Simulation summary

W(110)-(2×1)-O (0.5 ML, threefold hollow sites), HfCl4 adsorbed on a full inhibitor layer of (dimethylamino)trimethylsilane (bound by SiMe3(NMe2) → SiC3H9* + C2H6N*; 1.2 per nm²), 1.70 nm² supercell / r2SCAN+rVV10 / shortest distance from the molecule's Hf to the surface's W: 3.17 Å / shortest distance from the molecule's Hf to the surface's O: 2.11 Å / height of the precursor's Hf above the undisturbed layer's top heavy atom: -1.0 Å / net Bader charge of the adsorbed molecule: -0.10 e